DFT results

Formula  Symmetry  System  Method  Remark  Result
IrTaSi  Pnma  neutral antisite Ta on the Ir sublattice (TaIr), supercell size: 24 atoms  BLYP  -  density of states within about 0.4 eV of the Fermi level 0.422 states/eV per atom
(10-11)-oriented Cu2Ir3 surface  R-3m  9.2 Å thick layer  optB88-vdW  -  work function 5.37 eV
Co2Cu2Al  R-3m  -  DFT-PBEsol  -  density of states within about 0.4 eV of the Fermi level 0.967 states/eV per atom
SnFBr  P21/m  Cl on the F site (ClF), 1/12 substitution  rVV10  -  substitution energy 2.25 eV
(100)-oriented ordered AlAs0.2Sb0.8 surface  Imm2  4.3 Å thick layer  DFT-HSE06  -  electron affinity 3.56 eV
AgAt  F-43m  (110) surface, 11.7 Å film  HISS  doubtful: the cells may differ in a second way, such as a distortion that only some of them made, so their differences needn't come from the stated change  calculated smallest direct gap 2.018 eV
(11-20)-oriented Ti2PBi surface  P63/mmc  7.3 Å thick layer  DFT-r2SCAN  -  work function 4.28 eV
TiMo2Se6  P3m1  As substituting for Se (site 6 of 6), 1 in 24  r2SCAN+rVV10  -  density of states within about 0.4 eV of the Fermi level 0.295 states/eV per atom
Zn3Cd3Mg2O8  Pm  neutral O vacancy defect (VO) (site 2 of 8), supercell size: 32 atoms, reference: pure elements  DFT-PBEsol  -  formation energy 3.26 eV
TiWMoAl9  Fmm2  neutral Al vacancy (next to 8 Al, 2 Mo and 2 W), 36-atom cell, from the pure elements  DFT-PBEsol  -  formation energy 1.18 eV
Ga3In4P2As5  R3m  neutral In vacancy defect (VIn) (site 2 of 4), supercell size: 42 atoms  DFT-HSE06  -  calculated gap between filled and empty levels 0.000 eV
Sn4S6SeTe  R3m  -  DFT-r2SCAN  -  volume 25.4 Å³ per atom
(10-11)-oriented Pt3Ru2 surface  R-3m  4.7 Å thick layer  HSEsol  -  work function 5.37 eV
Cd3Ag3Mg2  P-6m2  Au on the Cd site (AuCd), 1/9 substitution  DFT-PBEsol  doubtful  density of states within about 0.4 eV of the Fermi level 0.274 states/eV per atom
(100)-oriented IrMgGe surface  P4/nmm  8.2 Å thick layer  DFT-r2SCAN  -  surface energy 1.34 J/m²
Co3NiO8  R-3m  sheet, 2 layers  PBEsol+DMFT  -  calculated band gap 0.00 eV
Ca2CdI6  P-31m  sheet, 2 layers  DFT (LDA)  -  calculated band gap 2.64 eV
LaH2Cl  -  neutral La vacancy in a sheet, 72-atom cell  DFT-r2SCAN  doubtful: the cell's symmetry or starting geometry may have kept it from a lower structure  mean outward shift of the defect site's first shell of neighbours 0.741 Å; largest shift of a host atom 1.550 Å
(100)-oriented SnPt7Sb2 surface  I4/mmm  5.9 Å thick layer  rev-vdW-DF2  doubtful: it includes the strain energy of another functional's geometry  surface energy 1.30 J/m²
SnMgRbCs  Amm2  Sb on the Sn site (SbSn) (site 1 of 2), 1/8 substitution  r2SCAN+D3(BJ)-ATM  doubtful  net spin moment of the cell 0.250 μB; largest spin moment on one atom 0.025 μB
(100)-oriented CoZr2Sc surface  Pnma  15.4 Å thick layer  DFT-PBEsol  -  surface energy 1.92 J/m²
platinum monoboride (PtB)  Fmmm  -  LAK  -  reflectance at 589 nm 40.17 %; refractive index at 589 nm 3.631; extinction coefficient at 589 nm 1.682; refractive index at 193 nm 1.558; extinction coefficient at 193 nm 1.960
Cu4ZnSn  F-43m  As substituting for Sn, 1 in 4  DFT-PBEsol  -  density of states within about 0.4 eV of the Fermi level 0.255 states/eV per atom
(100)-oriented MnSrSb2 surface  P4/nmm  8.7 Å thick layer  DFT (LDA)  not the ground state; doubtful: it includes the strain energy of another functional's geometry  surface energy 0.55 J/m²